We ran LDA (VWN) on tetragonal PTO (space group P4mm) (remark: doubtful: it includes the strain energy of another functional's geometry) and found that its ΔE relative to I4/m is -24.57 meV atom⁻¹.

We ran MS2 on monoclinic Li<sub>6</sub>NBr<sub>3</sub> (space group C2/m) (remark: doubtful: it includes the strain energy of another functional's geometry) and found that its ΔE relative to I4/m is -5.83 meV atom⁻¹.

We ran PBE+D3(BJ) on CdI2-type nickel dioxide and found that its ΔE relative to I4/m is -46.10 meV atom⁻¹.